First-principles data

r²SCAN, from the Fermi surface run on ZrCoSi (zirconium cobalt silicide) in Pnma, #62 finished: mean plasma frequency = 1.85 eV
r²SCAN run on Ag2HgGeSeS3(010) surface in Cm, #8 finished: surface energy = 0.34 J/m²
r²SCAN+rVV10 run on HfAu3 intermetallic in Pmmn, #59, (001) facet finished: surface energy = 1.73 J/m²
r²SCAN run on 2H-CuScO2 in P63/mmc finished: theoretical band gap = 2.59 eV [experiment: CuScO2 (phase not stated): optical gap = 3.3 eV]
r²SCAN run on Sr3Sc(BO3)3 in R-3, #148 finished: depth of the self-trapped hole's level = 2.27 eV, hole self-trapping energy = 0.93 eV
HSE06+D3 run on ScTe7S16 in R-3m, #166 finished: net moment = 0.00 μB per atom
r²SCAN+rVV10 run on PbPr2I2 (lead praseodymium iodide) in R-3m, #166 finished: energy of formation = -1.31 eV per atom
r²SCAN+rVV10 run on Sc2OsAl in P4/mmm, (001) surface finished: surface energy = 1.66 J/m²
r²SCAN+rVV10 run on Ag3Cd2F7 (silver cadmium fluoride) in Cmc21, #36 finished: net moment = 0.00 μB per atom
r²SCAN+rVV10 run on GdPdZn in P-62m (remark: the magnetic order is undecided) finished: net moment = 0.00 μB per atom
r²SCAN run on ZrTi5C3 in C2/m, dilute W solute finished: heat of solution of W = 0.11 eV, heat of solution of W at saturation = 0.32 eV, change of volume by one atom of W = -8.6 Å³
r²SCAN run on PtAg2S (platinum silver sulfide) in Cmcm, #63 finished: theoretical band gap = 0.00 eV
r²SCAN run on CaIr2B2 in Fddd, (011) surface finished: work function = 3.29 eV
RPBE run on TbCoSi2 (terbium cobalt silicide) in Cmcm, #63, (110) facet finished: adsorption energy of N by RPBE = -0.75 eV
r²SCAN run on Cr2B3 (chromium boride) in Cmcm, #63, (170) facet finished: surface energy = 2.39 J/m²
first-order quasi-harmonic phonons in HSE06 (with r²SCAN's k-mesh correction) run on Be8Sn7SiAs16 in I-4 finished: volume at 300 K with vibrations by HSE06 = 21.87 Å³ per atom, share of the positive part of the expansion at 300 K that modes with a negative Grüneisen parameter cancel, by HSE06 = 6 %
r²SCAN run on MgHf23N12 (magnesium hafnium nitride) in Pmm2, #25 finished: net moment = 0.00 μB per atom
HSE06 run on P4O3S6 in P21/m, #11 finished: theoretical band gap = 4.13 eV
r²SCAN+rVV10 run on Ga2AlAsTe3 in Cm, #8 finished: energy of formation = -0.41 eV per atom
r²SCAN run on G-phase Zr6Co7Al16(331) surface finished: surface energy = 2.10 J/m²
r²SCAN run on YAlC in Cmcm finished: mean surface energy of the equilibrium shape = 1.04 J/m², share of the equilibrium shape on its main form of face = 74 %, flatness of the equilibrium shape = 1.049, elongation of the equilibrium shape = 1.43, sphericity of the equilibrium shape = 0.87, formation energy of a 5 nm particle = -0.167 eV per atom
r²SCANh run on Ga15SbN16 in Im-3m, #229 finished: density = 7.45 g/cm³, energy above competing phases = 570 meV/atom
HSE06 run on Ag2HgSiO4 in Fmm2, #42 finished: theoretical band gap = 1.05 eV
HSE06 run on Bi4As2Se3 in P-3m1, #164 finished: theoretical band gap = 0.41 eV